{"compound": "Ag₅CuO₂Te", "space_group": "P4/mmm", "method": "HSE", "theoretical band gap [eV]": 0.0}
{"compound": "AsCu₃S₄", "space_group": "P-43m", "system": "-2% biaxial strain parallel to (111)", "method": "HSE", "theoretical band gap [eV]": 0.0, "experiment": "unstrained AsCu3S4 (phase not stated): band gap 1.24 eV (298 K)"}